PBE predicts that LaYSc₂O₆ (space group R32, rhombohedral) (at 8 GPa) has a lattice constant a of 5.664 Å, a lattice constant c of 13.54 Å, a density of 5.481 g/cm³ and a mean distance to the nearest neighbour of 2.104 Å.
PET-OMat-S+D3(BJ) (machine-learned potential) gives NaCl-type NaBr (+1.2% biaxial strain in the (001) plane) an energy relative to the unstrained cell of 1.168 meV/atom and a mean in-plane stress, positive in tension of 0.579 GPa.